DFT results

We ran r²SCAN shifted to the HSE06 gap on FrAcO2 (space group P63/mmc) and found that its refractive index at long wavelengths is 1.95, its electronic permittivity is 3.79, its refractive index at 589 nm is 1.99, its birefringence at long wavelengths is 0.042, its birefringence at 589 nm is 0.043 and its Abbe number is 31.